HSE06 on r²SCAN geometries gives antimony-doped rutile GeO2 (P42/mnm), 4.17% Ge-site substitution, 1.5×10²¹ cm⁻³ (periodic array of neutral dopants, at the undoped r2SCAN lattice, no spin-orbit coupling) (remark: this method missed its lab check) a ΔEBM (pristine host, rigid-band model, equal electron density) of 1.543 eV, an optical effective mass of the undoped host in the rigid-band approximation at the same electron concentration of 0.471 m_e and an unscreened Drude plasma frequency of the pure host with equivalent rigid-band electron doping of 2.09 eV. r2SCAN predicts that W_Zn-doped Zn2SnO4 (P4122) at 3.12% Zn-site occupancy, 7.7×10²⁰ cm⁻³ (periodic array of neutral dopants, site beside 6 O, at the undoped r2SCAN lattice, site symmetry 2, no spin-orbit coupling) (remark: the same calculation in HSE06 missed its lab check) has a ΔEBM (pristine host, rigid-band model, equal electron density) of 0.963 eV, an optical effective mass of the undoped host in the rigid-band approximation at the same electron concentration of 0.399 m_e and an unscreened Drude plasma frequency of the pure host with equivalent rigid-band electron doping of 1.63 eV. LAK on r²SCAN geometries gives P6_3mc ZnO with a substitutional Ce_Zn concentration of 8.8×10²⁰ cm⁻³ (2.08% of Zn sites) (periodic array of neutral dopants, at the undoped r2SCAN lattice, site symmetry m, no spin-orbit coupling) (remark: the same calculation in HSE06 missed its lab check; another form is close in energy, and other methods may prefer it; the relaxation didn't fully converge) a ΔEBM (pristine host, rigid-band model, equal electron density) of 1.140 eV, an optical effective mass of the undoped host in the rigid-band approximation at the same electron concentration of 0.438 m_e and an unscreened Drude plasma frequency of the pure host with equivalent rigid-band electron doping of 1.67 eV. HSE06 on r²SCAN geometries predicts that ZnS in the cubic F-43m structure with 6.25% of the Zn atoms replaced by Al (1.6×10²¹ cm⁻³) (periodic array of neutral dopants, at the undoped r2SCAN lattice, no spin-orbit coupling) (remark: this method missed its lab check) has a ΔEBM (pristine host, rigid-band model, equal electron density) of 1.367 eV, an optical effective mass of the undoped host in the rigid-band approximation at the same electron concentration of 0.489 m_e and an unscreened Drude plasma frequency of the pure host with equivalent rigid-band electron doping of 2.12 eV. HSE06 on r²SCAN geometries gives crystalline ZnSe (F-43m) containing 6.25 I_Se impurities per hundred Se sites (1.4×10²¹ cm⁻³) (periodic array of neutral dopants, at the undoped r2SCAN lattice, no spin-orbit coupling) (remark: this method missed its lab check) a ΔEBM (pristine host, rigid-band model, equal electron density) of 1.554 eV, an optical effective mass of the undoped host in the rigid-band approximation at the same electron concentration of 0.396 m_e and an unscreened Drude plasma frequency of the pure host with equivalent rigid-band electron doping of 2.19 eV. HSE06 on r²SCAN geometries gives Ge:Zn (Fd-3m, [Zn] = 6.8×10²⁰ cm⁻³, 1.56% of Ge sites) (periodic array of neutral dopants, at the undoped r2SCAN lattice, no spin-orbit coupling, conduction band edge taken at L) (remark: this method missed its lab check) a Moss–Burstein shift from rigid-band doping of the pure host to the same hole concentration of 0.883 eV, a rigid-band optical mass of the undoped host at the same hole density of 0.318 m_e and an unscreened plasma energy Ep for an equal density of holes in the frozen band structure of the undoped crystal of 2.44 eV. LAK on r²SCAN geometries predicts that InN:Ge (P63mc, [Ge] = 2.0×10²¹ cm⁻³, 6.25% of In sites) (periodic array of neutral dopants, at the undoped r2SCAN lattice, no spin-orbit coupling) (remark: the same calculation in HSE06 missed its lab check) has a ΔEBM (pristine host, rigid-band model, equal electron density) of 2.276 eV, an optical effective mass of the undoped host in the rigid-band approximation at the same electron concentration of 0.556 m_e and an unscreened Drude plasma frequency of the pure host with equivalent rigid-band electron doping of 2.23 eV.